Calculated properties

Task: estimate the hybrid DFT (HSE06) result for substitutional lanthanum on the niobium site (LaNb) in AlB2-type NbB2 in P6/mmm (1 out of 8) (remark: doubtful: it includes the strain energy of another functional's geometry).
Answer: substitution energy E_sub 3.6 eV

Q: What does hybrid DFT (HSE06) give for a (11-20)-oriented Ba2Rh surface in P-3m1 (film thickness 6.6 Å)?
A: The electronic DOS in a window of about ±0.2 eV centered on the Fermi energy is 0.745 states/eV per atom.

Task: estimate the DFT (r2SCAN) result for neutral antisite selenium on the mercury sublattice (SeHg) in spinel HgCr2Se4 (periodic cell with 28 atoms).
Answer: electronic DOS in a window of about ±0.4 eV centered on the Fermi energy 0.069 states/eV per atom, spin polarization near the Fermi level 56.29 %, net μ_spin per cell 24 Bohr magnetons and largest local magnetic moment (spin contribution) 3.077 Bohr magnetons

Task: estimate the PET-MAD-S 1.6 (machine-learned potential) result for a (001)-oriented TlZnCl3 surface in C2/m (film thickness 19.4 Å).
Answer: γ_surf 0.1 J/m2

Q: What does BEEF-vdW give for substitutional palladium on the rhodium site (PdRh) in NbRh in P4/mmm (Pd doping level: 12.5%)?
A: The electronic DOS in a window of about ±0.4 eV centered on the Fermi energy is 0.863 states/eV per atom.

Q: What does r²SCAN+D3(BJ) give for Al3InBr12 in C2?
A: The average volume per atom is 28 Å3/atom.

Q: What does DFT-PBEsol give for a (100)-oriented Fe2Pd6Ag surface in C2/m (film thickness 8.1 Å)?
A: The calculated E_gap is 0.0 eV.

Task: estimate the DFT (r2SCAN) result for WRh2 in Fmmm.
Answer: lattice parameter a 3.896 Å, length of lattice vector b 3.897 Å, c-axis lattice parameter 11.40 Å, theoretical density 14.95 g/cm3, mean nearest-neighbour distance 2.685 Å and mean bond length at the W site for 12-fold coordination 2.709 Å

Q: What does SCAN give for a neutral oxygen monovacancy (VO) in Mg2HfO4 in I41/amd (28-atom cell, μ_i = μ_i(pure element)) (remark: doubtful: it includes the strain energy of another functional's geometry)?
A: The energy of formation is 7.2 eV.

Task: estimate the vdW-DF2 result for InSbNb2O8 in C2 (remark: doubtful: it includes the strain energy of another functional's geometry).
Answer: heat of formation -2.4 eV atom⁻¹

Q: What does r²SCAN+D3(BJ)-ATM give for a (010)-oriented RbAgH2Br4 surface in I222 (film thickness 8.1 Å)?
A: The calculated direct band gap is 3.579 eV.

Q: What does hybrid DFT (HSE06) give for a neutral Cd-on-Hg antisite (next to 3 S and 1 Se) in CdHgSSe in Cm (32-atom cell)?
A: The calculated widest gap in the density of states around E_F is 0.871 eV and the calculated energy gap between occupied and unoccupied states is 0.871 eV.

Task: estimate the MACE-MPA-0 (machine-learned potential) result for CoAgCu5 in R3m.
Answer: VRH shear modulus G 45.87 GPa, E_VRH 122.8 GPa, elastic constant C11 216.3 GPa, elastic constant C12 104.4 GPa, elastic constant C13 73.19 GPa and elastic constant C33 210.9 GPa

Q: What does PET-OMAD-S (machine-learned potential) give for a (100)-oriented Nb2WMo4 surface in Fmm2 (film thickness 7.9 Å)?
A: The γ_surf is 3.4 J/m2.

Task: estimate the DFT (r2SCAN) result for a (11-20)-oriented YScPd2Ga2 surface in P-3m1 (film thickness 4.4 Å).
Answer: mean nearest-neighbour distance 2.651 Å, film thickness measured between the outermost atomic centers 2.628 Å and shortest interatomic distance 2.583 Å

Task: estimate the TM result for a neutral Te-on-In antisite (site 1 of 2) in La2YIn3Te6 in C2/m (36-atom cell, from the pure elements) (remark: doubtful: it includes the strain energy of another functional's geometry).
Answer: energy of formation 0.7 eV